DFT results

crystal & space group & case & theory & remark & result \\
\hline
HfB2O5 & P21 & - & r2SCAN meta-GGA & - & net moment 0.00 μB/atom \\
LaAg8In4 & I4/mcm & - & r2SCAN meta-GGA & - & volume 21.4 Å³/atom \\
Sr3Mg2CdZn3Sb6 & P2/m & - & r2SCAN meta-GGA & - & energy of formation -0.72 eV/atom \\
LiInO2 & I41/amd & - & r2SCAN meta-GGA & - & energy of formation -1.95 eV/atom \\
CuCd$_{2}$AlTe$_{4}$ & I-42m, No. 121 & - & HSE06 with spin-orbit coupling & - & theoretical band gap 1.58 eV \\
Bi$_{2}$Ti$_{3}$O$_{9}$ & P3c1, No. 158 & - & r²SCANh & without LO-TO splitting & top optical phonon 859 cm-1 \\
Mg$_{2}$AlTaO$_{6}$ & R3, No. 146 & - & HSE06 hybrid DFT & - & volume 10.0 Å³/atom \\
CaTaN$_{2}$ & R-3m, No. 166 & spin-orbit: if heavy & Eliashberg theory (on r²SCAN's linear response, with PBEsol's spin-orbit correction) & - & coherence length without defects in r2SCAN, with any correction for spin-orbit coupling 21 nm; spread of the superconducting gap over the Fermi surface in r2SCAN, with any correction for spin-orbit coupling 26 %; product of λ and the phonons' mean square energy in r2SCAN, with any correction for spin-orbit coupling 1308 meV² \\